DFT results

PBEsol+D3 gives Cd2Be4Se5S (P1) (remark: doubtful: it includes the strain energy of another functional's geometry) an enthalpy of mixing ΔH_mix from the Cc end members CdBe₂S₃ and CdBe₂Se₃ of 2.962 meV atom⁻¹.